Computed values

Al1 Cl6 Na1 Rb2 (space group Fm-3m) | r2SCAN+rVV10 | density 2.87 g/cm³ | energy above competing phases -5 meV/atom | cohesive energy 3.59 eV/atom
B1 Ba1 Li1 S3 (space group P2_1/c) | r2SCAN+rVV10 | density 3.28 g/cm³ | energy above competing phases -18 meV/atom | cohesive energy 4.74 eV/atom
B2 C1 Th1 (space group Pmma) | r²SCAN | density 8.89 g/cm³ | energy above competing phases 11 meV/atom | cohesive energy 7.06 eV/atom | states at Fermi level 0.18 per eV per atom
H1 O4 Rb2 Ta1 (space group Cm) | r²SCAN | density 5.78 g/cm³ | energy above competing phases 20 meV/atom | cohesive energy 5.20 eV/atom
Au2 Ba3 Ca2 Te2 (space group R-3m) | GGA-PBEsol | density 5.71 g/cm³ | states at Fermi level 0.30 per eV per atom
Cd1 Sn2 Y1 (space group P4/mmm) | GGA-PBE | density 7.23 g/cm³ | energy above competing phases 13 meV/atom | cohesive energy 3.27 eV/atom | states at Fermi level 0.47 per eV per atom
NdRu2Ir2B4 (space group P42) | r2SCAN+rVV10 | density 11.35 g/cm³ | energy above competing phases 21 meV/atom | states at Fermi level 0.26 per eV per atom
Co1 Li1 P1 (space group P4/nmm) | GGA-PBE | density 4.08 g/cm³ | energy above competing phases 0 meV/atom | cohesive energy 4.05 eV/atom | states at Fermi level 0.69 per eV per atom
Cl1 Cu2 I1 (space group I-42d) | r2SCAN+rVV10 | density 5.32 g/cm³ | energy above competing phases 57 meV/atom | cohesive energy 3.11 eV/atom
FeIn2GaSe4 (space group P1) | r2SCAN+rVV10 | density 5.37 g/cm³ | energy above competing phases 160 meV/atom | cohesive energy 3.44 eV/atom
Ca1 Pd3 (space group Pm-3m) | GGA-PBEsol | density 9.00 g/cm³ | states at Fermi level 0.87 per eV per atom
Ga1 H1 K1 Sb1 (space group P3m1) | r²SCAN | density 3.91 g/cm³ | energy above competing phases -41 meV/atom | cohesive energy 2.58 eV/atom
F6 Mg1 Mn2 (space group R3) | r2SCAN+U | density 3.39 g/cm³ | energy above competing phases 69 meV/atom
Mg2Rh3Al2 (space group I4/mmm) | r²SCAN | density 6.62 g/cm³ | energy above competing phases 4 meV/atom | cohesive energy 4.72 eV/atom | states at Fermi level 0.13 per eV per atom
La1 N3 Re1 (space group Pm-3m) | r2SCAN+rVV10 | density 10.01 g/cm³ | energy above competing phases -110 meV/atom | cohesive energy 6.34 eV/atom | states at Fermi level 0.20 per eV per atom
B3 Os2 (space group P6_3/mmc) | r2SCAN+rVV10 | density 14.42 g/cm³ | energy above competing phases -30 meV/atom | cohesive energy 7.49 eV/atom | states at Fermi level 0.16 per eV per atom; vs measured: density = 14.48 g/cm³ (hexagonal, theoretical density from lattice)
Ba3WO5Cl2 (space group Amm2) | r2SCAN+rVV10 | density 5.43 g/cm³ | energy above competing phases 51 meV/atom | cohesive energy 5.87 eV/atom
Ge6HBr5 (space group P3m1) | vdW-DF-cx | density 4.41 g/cm³ | energy above competing phases 41 meV/atom
Li2O2 (space group R-3) | r²SCAN | density 1.76 g/cm³ | cohesive energy 3.62 eV/atom; vs measured: Li2O2 (hexagonal, P63/mmc): density = 2.31 g/cm³ (298 K)
As1 Pd1 Zn1 (space group F-43m) | r²SCAN | density 7.84 g/cm³ | energy above competing phases 140 meV/atom | cohesive energy 3.11 eV/atom | states at Fermi level 0.35 per eV per atom
Cu1 O3 Rb1 Te1 (space group P2_1/m) | r²SCAN | density 4.62 g/cm³ | cohesive energy 3.75 eV/atom
cubic RbBH4 (space group F-43m) | r2SCAN+rVV10 | density 2.06 g/cm³ | energy above competing phases -123 meV/atom | cohesive energy 3.20 eV/atom; vs measured: RbBH4 (cubic, Fm-3m): density = 1.92 g/cm³
KVBr6 (space group R-3) | r2SCAN+rVV10 | density 4.13 g/cm³ | energy above competing phases 59 meV/atom | cohesive energy 2.88 eV/atom
delafossite LaCuO2 (space group R-3m) | r²SCAN | density 5.33 g/cm³ | energy above competing phases 18 meV/atom